DFT results

- bare W(110) surface, chlorotrimethylsilane adsorbed, 1.13 nm² cell: transition-state theory on r2SCAN+rVV10 Arrhenius activation energy of molecular desorption (250 °C) 0.71 eV, log10 of the prefactor of molecular desorption in s⁻¹ (250 °C) 15.9, log10 of the rate constant of molecular desorption in s⁻¹ (150 °C) 7.5, log10 of the rate constant of molecular desorption in s⁻¹ (250 °C) 9.1, log10 of the rate constant of molecular desorption in s⁻¹ (350 °C) 10.2, log10 of the rate constant of molecular desorption in s⁻¹ (450 °C) 10.9
- amorphous Si3N4 with 4.3 NH2 and 4.3 NH per 100 Å² of surface, bis(ethylcyclopentadienyl)ruthenium adsorbed on a full inhibitor layer of 2,2,6,6-tetramethyl-3,5-heptanedione (enol) (bound by Hthd + NH2* → C11H19O2* + NH3; 1.7 per nm²), 1.16 nm² cell: transition-state theory on HSE06-D3(BJ)//r2SCAN+rVV10 (remark: not checked against measurements; one patch of a glass that a learned potential made; the slab has a lower form; with estimated vibrations) Arrhenius activation energy of molecular desorption (250 °C) 0.69 eV, log10 of the rate constant of molecular desorption in s⁻¹ (150 °C) 10.0, log10 of the rate constant of molecular desorption in s⁻¹ (250 °C) 11.6, log10 of the rate constant of molecular desorption in s⁻¹ (350 °C) 12.6